Computed values

The recoil ejection of Br from the surface of hydroxylated monoclinic HfO2(001), with 7.6 bridging OH per nm², then modified (OH replaced by Br: 0.9 per nm²) (1.06 nm² slab at 0 K, outermost Br with 1 bond to substrate Hf, launched at 5.766 eV along the outward normal, single run) was studied in r²SCAN molecular dynamics, where its rise of the Br (at 14.8 fs) equals 0.54 Å, its rise of the Br (at 28.3 fs) equals 1.01 Å, its rise of the Br (at 43.3 fs) equals 1.50 Å, its rise of the Br (at 59.8 fs) equals 2.01 Å and its rise of the Br (at 77.8 fs) equals 2.52 Å.